DFT results

At the DFT-PBEsol level, WMo [Amm2] shows a V/N of 15.5 Å³/atom.

At the DFT-PBE level, the (100) face of WMoSi4 [C2/m] (15.7 Å thick) shows a workfunction of 4.48 eV.

According to MACE-MPA-0+D3(BJ) (machine-learned potential), Zn2InGa3O8 [Cm] has an E_form of -1.87 eV/atom.

According to DFT-PBEsol, MgZn2Cd2O5 [Cm] has a hole conductivity effective mass (directional harmonic mean) of 0.336 mₑ and a ΔE_mix vs. Cm MgZn4O5 and Cm MgCd4O5 of 8.706 meV/atom.

At the DFT (LDA) level, Mn3InC [Pm-3m] shows a magnetic moment per atom of 0.84 μB per atom.

According to DFT (LDA), a Sb-on-Te substitution (Sb_Te) (site 3 of 7) in Mo4SeTe7 [P3m1] (site fraction 1/21) (remark: doubtful: it includes the strain energy of another functional's geometry) has an energy of substitution of 1.02 eV.

According to PBE+D3(BJ), BiSbSTe2 [R3m] has an electron effective mass m* of 0.18 mₑ.

At the PET-OMat-S+D3(BJ) (machine-learned potential) level, hexagonal LaCl3 shows an E_form of -2.76 eV/atom. In the lab, it shows a formation enthalpy of -263.6 kcal/mol (298 K).